First-principles data

Q: What does r2SCAN+rVV10 give for the etch step (*Si)2SiF2 + H2O(g) → (*Si)SiF2(OH) + *SiH (H2O breaking the Si-Si back bond; once the site has reacted with 1 F2) on (111)-oriented silicon in which every top surface atom carries one F atom (A_cell = 1.15 nm²) (remark: an adsorbed atom starts beneath the surface; its k-points omit Γ, so the gap may be too wide)?
A: The highest occupied orbital energy of the initial slab on the absolute vacuum scale is -6.98 eV and the position of the slab's lowest empty level prior to reaction, with the vacuum level set to zero is -5.51 eV.

Task: estimate the HSE06 on r2SCAN geometries result for a Zn atom (bonded to 4 O; 3.22 Å from the defect) at interstitial H (charge -1; as a hydroxyl; nearest metals Ga at 2.3 Å, In at 2.5 Å, In at 2.7 Å, In at 2.9 Å and Zn at 3.2 Å) in amorphous In-Ga-Zn-O (In:Ga:Zn = 2:2:1) (remark: such values missed their lab check; a learned potential made the glass; metals trap two of the electrons, and in HSE06 such forms are almost never as stable as charge +1).
Answer: ⁶⁷Zn NMR quadrupolar coupling parameter C_Q 25.7 MHz

Q: What does binary-encounter-Bethe (BEB) theory on Hartree-Fock orbitals with an ωB97M-V threshold give for gaseous RuBr(CO)3 (name: bromotricarbonylruthenium) (remark: not checked against measurements; Hartree-Fock's electronic state may differ from DFT's)?
A: The peak electron-impact TICS is 16.3 Å² and the electron energy E_max at peak ionization cross section is 82 eV.

Task: estimate the LAK result for the Al site occupied by La in a stack of amorphous Al2O3 between two TiN(001) contacts (3.0 Å from the outermost electrode plane at interface 1, site bonded to 4 O, 8.6×10¹³ cm⁻²) (remark: one site in one model).
Answer: number of electrons the electrode gains from the defect, from Bader analysis 0.00 and Bader charge of the La atom 2.13 e

Q: What does LAK with a full core hole on r2SCAN geometries give for an O atom (neighbours In at 2.11 Å (which has 6 O), In at 2.13 Å (6 O), In at 2.19 Å (6 O), In at 2.37 Å (6 O)) in amorphous In-Ga-Zn-O (In:Ga:Zn = 3:1:1) (sample 3, generated by quenching, no defect introduced, smeared by 1 eV, energy axis anchored to the peak position measured for ZnO) (remark: such values missed their lab check; a learned potential made the glass)?
A: The oxygen K-edge XAS onset (0.25 Mb cross-section threshold) is 531.59 eV, the O K-edge XAS centroid (528–548 eV) is 538.47 eV, the O K-edge XANES peak energy (peak 1 of 4) is 533.4 eV, the energy of the 2nd of 4 peaks in the O K-edge XANES is 537.5 eV, the O K-edge absorption peak energy (3rd of 4 peaks) is 541.3 eV and the oxygen K-edge absorption peak energy (4th of 4 peaks) is 545.5 eV.

Q: What does RPBE//rev-vdW-DF2 give for the surface reaction Ir(CH2CHCH2)3* → Ir(CH2CHCH2)2(CH2CCH2)* + H* on the Si-terminated IrSi(011) surface (axes b < a < c)?
A: The activation energy (Ea) relative to the adsorbed reactant state is 1.34 eV and the Ea,app (from the gas-phase reactant) is 0.67 eV.

Task: estimate the PBE0-D3(BJ)//ωB97X-D3(BJ) result for the reaction Si3Cl8(g) + e⁻ → SiCl3SiClSiCl3(g) + Cl⁻(g) (parent molecule: octachlorotrisilane) (remark: not checked against measurements).
Answer: thermochemical threshold Eth(0 K) 0.86 eV

Q: What does r2SCAN+rVV10 give for the etch reaction 1/2 Y2O3(s) + 3 HCl(g) + TMEDA(g) → YCl3(TMEDA)(g) + 1.5 H2O(g) (TMEDA = tetramethylethylenediamine) of bulk Y2O3 (Ia-3)?
A: The overall reaction energy per atom removed is -1.29 eV.